Simulation summary

formula	space group	case	theory	remark	result
Ir5 cluster on Ag(111)	-	lowest form found, unreacted with the surface	r2SCAN+rVV10	this method missed its lab check; rests on an intact structure that is metastable against reacting with the surface	binding energy per atom against isolated adatoms (positive if bound) 1.98 eV; energy to detach one atom as an isolated adatom 2.41 eV; energy per atom relative to the bulk metal 2.31 eV; binding energy per atom against free atoms (positive if bound) 5.26 eV; energy to split into adsorbed clusters of 3 and 2 atoms 3.43 eV
the Si-terminated fluorite CoSi2(111) / 3.3 N atoms per nm² / Si-terminated fluorite CoSi2(111) junction	-	listed from the bottom up, close-packed rows parallel, the two leads aligned	r2SCAN + Landauer transport	this method missed its lab check on sharp joins of pure metals; an idealized interface; may not be converged; a lower structure may exist	specific resistance 1.40 fΩ m²; mean electron reflection probability 53.8 %; Landauer conductance per area 0.3828 ×10¹⁵ S/m²
NH2⁻ formation from gaseous PH(NH2) by electron-induced ion-pair dissociation, leaving PH⁺	-	-	ωB97M-V//ωB97X-D3(BJ)	not checked against measurements; a structure keeps a stray imaginary mode	thermochemical threshold energy at 0 K 12.68 eV
InGaZnO4 (amorphous, quench rate = 3 K/ps)	-	interstitial H (charge 0; as H on metal; nearest metals Zn at 1.8 Å, Zn at 1.9 Å, In at 2.5 Å, Ga at 2.8 Å and Zn at 3.4 Å)	HSE06 on r2SCAN geometries	not checked against measurements; a learned potential made the glass; the structure isn't a minimum in HSE06; this form is never the stable one in HSE06	standard deviation of the whole ESR pattern from In, Ga and H hyperfine splittings 19.9 mT; standard deviation of the whole ESR pattern from In, Ga and H hyperfine splittings (without the nucleus that adds most) 10.8 mT; participation ratio of the spin (as a share of a cell of about 170 atoms) 0.040
t-phase HfO2 (P42/nmc) with 6.25% Sr (cation-site basis) and 3.12% compensating O vacancies (O-site basis)	-	stress-free, one quasi-random Hf30Sr2O62 cell	r²SCAN	not checked against measurements; the tetragonal cell is distorted, and is tetragonal only on average	mean optical permittivity 4.61
protonolysis reaction AlH(CH3)2(g) + HCl(g) → AlH(CH3)Cl(g) + CH4(g)	-	-	transition-state theory with Eckart tunneling on PW6B95-D3(BJ)//ωB97X-D3(BJ)	the same calculation in ωB97M-V missed its lab check on rates	log10 of the rate constant in cm³ molecule⁻¹ s⁻¹ (100 °C, high-pressure limit) -12.9; log10 of the rate constant in cm³ molecule⁻¹ s⁻¹ (200 °C, high-pressure limit) -12.9; log10 of the rate constant in cm³ molecule⁻¹ s⁻¹ (300 °C, high-pressure limit) -12.8; log10 of the rate constant in cm³ molecule⁻¹ s⁻¹ (400 °C, high-pressure limit) -12.8
α-quartz SiO2	P3221	F on O's site next to interstitial F, charge 0	r²SCAN	such values missed their lab check; the frozen core may make Si's shifts 10 to 20% too large	initial-state Si 2p binding-energy shift from the perfect crystal (one atom 0.6 Å from the defect's centre) 0.15 eV; initial-state Si 2p binding-energy shift from the perfect crystal (one atom 3.3 Å from the defect's centre) 0.27 eV; initial-state Si 2p binding-energy shift from the perfect crystal (one atom 4.3 Å from the defect's centre) -0.04 eV; initial-state Si 2p binding-energy shift from the perfect crystal (one atom 4.8 Å from the defect's centre) 0.00 eV; initial-state Si 2p binding-energy shift from the perfect crystal (one atom 4.9 Å from the defect's centre) -0.17 eV
the reaction BBB* → B2* + B* on Si-terminated tetragonal MoSi2(112)	-	-	rev-vdW-DF2	the saddle has no imaginary mode on a rigid slab; the surface itself rearranges; the barrier may be too low, as DFT didn't follow the whole path	B-B distance in the transition state (breaking bond) 2.92 Å; net Bader charge on the adsorbate in the transition state -3.17 e; zero-point correction to the forward barrier -0.01 eV
gaseous PtO2	-	name: platinum dioxide	binary-encounter-Bethe (BEB) theory on Hartree-Fock orbitals with an ωB97M-V threshold	not checked against measurements; its ionization threshold is unsure; Hartree-Fock's electronic state may differ from DFT's	peak total electron-impact ionization cross section 6.86 Å²; electron energy at the peak of the ionization cross section 96 eV
bare Au(111) surface	-	ordered monolayer of the carboxylic acid C19H38O2 (R-COOH → RCOO* + ½ H2, R = octadecyl), 3.92 molecules per nm², 2 per cell	rev-vdW-DF2	this kind of calculation missed its lab check; such changes were mostly too negative; without the herringbone reconstruction	change in work function on coating -0.76 eV
β-Si3N4(0001) with 6.0 NH2/nm² and 6.0 NH/nm²	-	band of the umbrella of CH3 bonded to Si (2 modes per cell) at the reacting site after the step N-H* + SiMe3(NMe2) → N-SiMe2(NMe2)* + CH4, 1.5 nm² cell	r2SCAN+rVV10	the product may have lower forms	share of the named motion in the band 80 %
gas-phase electron-impact dissociative ionization GeH2(AsH3) + e⁻ → GeH2⁺ (weakly bound complex) + AsH3 + 2e⁻	-	-	ωB97M-V//ωB97X-D3(BJ)	not checked against measurements	thermochemical threshold energy at 0 K 9.34 eV
C15b ZrCu5	-	-	r2SCAN + Boltzmann transport with electron-phonon scattering	this method missed its lab check	phonon-limited resistivity at 295 K 33.5 μΩ cm; electron mean free path at 295 K, as ρλ over the phonon-limited resistivity 3.35 nm
amorphous oxide with a metal composition of In:Ga:Zn = 1:1:4	-	In atom (neighbours O at 2.08, 2.13, 2.15, 2.17 and 2.32 Å; nearest metal Ga at 3.02 Å; 3.09 Å from the defect) at an O vacancy (charge +1; the missing O was bonded to 2 In and 2 Zn; nearest metals In at 1.7 Å, Zn at 2.0 Å, Zn at 2.3 Å, Ga at 3.0 Å and In at 3.1 Å)	HSE06 on r2SCAN geometries	not checked against measurements; a learned potential made the glass; this method's Ga and In couplings were 30 to 70% too small in two measured radicals; the isotropic part lacks core polarization; this form is never the stable one in HSE06	isotropic ¹¹⁵In hyperfine coupling 44.1 MHz; principal ¹¹⁵In hyperfine value (smallest in size) 43.4 MHz; principal ¹¹⁵In hyperfine value (middle in size) 44.4 MHz; principal ¹¹⁵In hyperfine value (largest in size) 44.5 MHz
B + Al system (two neutral atoms in free space)	-	lowest electronic state found, spin-unrestricted	scalar-relativistic r2SCAN	-	net number of unpaired spins (0.7 Å apart) 2; net number of unpaired spins (0.8 Å apart) 2; net number of unpaired spins (0.9 Å apart) 2; net number of unpaired spins (1 Å apart) 2; net number of unpaired spins (1.1 Å apart) 2; net number of unpaired spins (1.2 Å apart) 2
the transition state for diffusion of N into the Ru(0001) surface	-	1.7 N atoms/nm², between its most stable site on the surface and that up to 2.15 Å deep	rev-vdW-DF2	-	vibrational frequency of N in the fixed host (lower of two modes across the path) 523 cm⁻¹; vibrational frequency of N in the fixed host (higher of two modes across the path) 801 cm⁻¹
Al + Cr system (two neutral atoms in free space)	-	lowest electronic state found, spin-unrestricted	scalar-relativistic CCSD(T)	unlike r2SCAN's	net number of unpaired spins (0.3 Å apart) 3
W-site Hf in free-standing 2H-WSe2 single layer	-	-	HSE	such values missed their lab check	transition level above valence band (+1/0) -0.09 eV; transition level below conduction band (+1/0) 2.17 eV; transition level relative to the vacuum level (+1/0) -5.57 eV; transition level above valence band (0/-1) 0.72 eV; transition level below conduction band (0/-1) 1.36 eV; transition level relative to the vacuum level (0/-1) -4.76 eV
H interstitial in amorphous In-Ga-Zn-O (In:Ga:Zn = 2:2:1)	-	charge +1, as a hydroxyl whose O is bonded to Ga at 1.87 Å, Ga at 2.05 Å, with the next O 1.73 Å from H	r²SCAN	a learned potential made the glass; this method's wavenumbers just missed their lab check	harmonic O-H stretch wavenumber 3120 cm-1; O-H bond length 0.997 Å; Bader charge of H 0.60 e
an adatom of N on free-standing monolayer 1T-HfS2	-	-	rev-vdW-DF2	the same atoms are lower as another defect; not checked against measurements	formation energy when neutral (from N2 gas) 3.02 eV
SiOCN glass (H atomic fraction 11%, model stoichiometry Si40O40N18C10H14)	-	reaction Si-O + HF → Si-F + H-O of one molecule with one Si-O bond, at one 1.62 Å bond picked as typical, with the attacked Si bonded to 3 O and 1 N, and the leaving O to 2 Si at an angle of 120° to the bond	transition-state theory on r2SCAN+rVV10	not checked against measurements; the glass is a bond-switching model; the attacked bond doesn't fully break; a higher saddle may lie on the way; no tunnelling or back reaction	log10 of the prefactor in s⁻¹ (including the zero-point term, 25 °C) 12.3; log10 of the rate constant in s⁻¹ (once the molecule is beside the bond, 400 °C) 0.2; log10 of the rate per bond in s⁻¹ (in equilibrium with the gas at 1 bar, 400 °C) -2.9; log10 of the prefactor in s⁻¹ (including the zero-point term, 400 °C) 11.8; log10 of the rate constant in s⁻¹ (once the molecule is beside the bond, 900 °C) 5.0; log10 of the rate per bond in s⁻¹ (in equilibrium with the gas at 1 bar, 900 °C) 0.6
cerium-doped HfO2 in the polar Pca2_1 phase, Ce on 6.25% of cation sites	-	(111) film at -1% biaxial strain, one quasi-random Hf30Ce2O64 cell, uniform polarization reversal with the polar and spacer layers swapping roles	LDA	not checked against measurements	energy of the reversed state relative to the start, with the dopants left in place 0.0 meV per formula unit; spontaneous polarization (half the charge switched along c) 55.4 μC/cm²
substrate-free HfO2 film with a thickness of 8 cation layers, cut parallel to the (101) plane of the polar Pca21 crystal	-	polar axis c, with 1 × (O replaced by 2 F) on each face per 36 Å² cell	HSE06 on r2SCAN+rVV10 geometries	not checked against measurements	energy of the crystal that it was cut from relative to the bulk monoclinic (P21/c) phase 72.4 meV per cation
insertion channel of the gas-phase SiCl2 + MoOF4 reaction leading to MoO(SiCl2F)F3	-	-	ωB97X-D3(BJ)	-	reaction entropy at 298 K and 1 bar -153.4 J/(mol K); zero-point contribution to the reaction enthalpy 5.8 kJ/mol
gaseous C2F5Br	-	name: bromopentafluoroethane	r2SCAN-D4//ωB97X-D3(BJ)	this method's mean absolute error is over its lab check's limit; an electronic state is unsure	vertical ionization energy 11.53 eV
otherwise hydrogen-covered germanium (110) face	-	band of the Ge-Si stretch of SiH3 bonded to Ge (one mode per cell) at the reacting site after the step SiH4(g) → SiH3* + H* (at two bonded surface atoms (bare Ge and bare Ge)), 1.4 nm² cell	r2SCAN+rVV10	not checked against measurements; this method's intensities are noisy on Si and Ge, and weak ones by twofold or more; the product may have lower forms	infrared intensity (per cell, field normal to the surface) 0.0 km/mol
protonolysis reaction SiH2Cl2(g) + HI(g) → SiH2ClI(g) + HCl(g)	-	-	transition-state theory with Eckart tunneling on ωB97M-V//ωB97X-D3(BJ)	this method missed its lab check on rates	log10 of the rate constant in cm³ molecule⁻¹ s⁻¹ (100 °C, high-pressure limit) -34.9; log10 of the rate constant in cm³ molecule⁻¹ s⁻¹ (200 °C, high-pressure limit) -30.2; log10 of the rate constant in cm³ molecule⁻¹ s⁻¹ (300 °C, high-pressure limit) -27.1; log10 of the rate constant in cm³ molecule⁻¹ s⁻¹ (400 °C, high-pressure limit) -25.0
In2O3 (amorphous)	-	O atom (neighbours In at 2.18 Å (which has 5 O), In at 2.19 Å (5 O), In at 2.21 Å (5 O), In at 2.24 Å (6 O); 2.32 Å from the defect) at interstitial H (charge -1; as H on metal; nearest metals In at 1.7 Å, In at 2.0 Å, In at 3.0 Å, In at 3.1 Å and In at 3.1 Å)	HSE06 ΔSCF on r2SCAN geometries	not checked against measurements; a learned potential made the glass; usually not the lowest form at this charge; includes a lasting rearrangement of the glass; without the cell's charged background, about 0.2 eV higher per unit of positive charge	core-level O 1s binding-energy shift (relative to its element's mean in the defect-free film) -0.19 eV
clean Mo(110) surface	-	reaction OctSH → C8H17S* + H* (by S-H scission; OctSH = 1-octanethiol), 1.54 nm² cell, gas at 10 Pa	transition-state theory on rev-vdW-DF2//r2SCAN+rVV10	this method missed its lab check on sticking probabilities; an upper limit; no saddle was found	log10 of the net rate per site in s⁻¹, ignoring competing reactions (150 °C) 4.3; log10 of the net rate per site in s⁻¹, ignoring competing reactions (250 °C) 4.3; log10 of the net rate per site in s⁻¹, ignoring competing reactions (350 °C) 4.2; log10 of the net rate per site in s⁻¹, ignoring competing reactions (450 °C) 4.2
a free-standing (001) film of 4 cation layers cut from polar orthorhombic (Pca21) Hf0.5Zr0.5O2	-	polar axis c, Hf and Zr in alternate planes, with 2 H2O taken up on each face and 1 × (H⁺ taken off on the positive face and H⁺ added on the negative face) per 26 Å² cell	HSE06 on r2SCAN+rVV10 geometries	not checked against measurements; sensitive to the arrangement of H; the k-mesh can miss a band edge	ionisation energy (polarization's positive face) 6.76 eV; ionisation energy (polarization's negative face) 6.27 eV; electron affinity (polarization's positive face) 1.17 eV; electron affinity (polarization's negative face) 0.68 eV; calculated band gap (counting any surface states) 5.6 eV
2H-MoS2	-	substitutional palladium impurity at the molybdenum site (Pd(Mo))	r2SCAN+rVV10 with HSE06 band edges	less sure for a partly filled d or f shell; a lower state may be missing	transition level above valence band (0/-1) 0.69 eV; transition level below conduction band (0/-1) 0.79 eV
a free-standing (001) film of 6 cation layers cut from β (C2/m) Ga2O3	-	indexed on a 12.2 × 3.0 × 5.8 Å cell, in-plane lattice relaxed, with areas as cut, bare	LDA on r2SCAN+rVV10 geometries	not checked against measurements	surface energy (mean of both faces) 1.7 J/m2; energy relative to the bulk β (C2/m) phase 321.8 meV per cation; magnitude of the difference between its faces' vacuum levels 0.00 eV